At the HSE06 level, NbTi3Cr2N6 [P3m1, No. 156] shows a largest on-site spin moment of 2.574 μ_B.

According to PET-OMat-S (machine-learned potential), the (100) surface of AlGaBaTe4 [P4/nbm, No. 125] (t_film = 12.6 Å) has a surface formation energy of 0.1 J/m2.

At the r2SCAN level, a neutral missing platinum atom in SnPtSc2 [P21/m, No. 11] (supercell size: 32 atoms) shows an average nearest-neighbor outward relaxation at the defect site of 0.067 angstrom and a largest atomic shift in the host crystal of 0.481 angstrom.

At the HSE06 level, boron replacing gallium (site 1 of 3) in Ga3In4P6As [R3m, No. 160] (1 out of 9) (remark: doubtful: it includes the strain energy of another functional's geometry) shows an energy of substitution of 2.2 eV.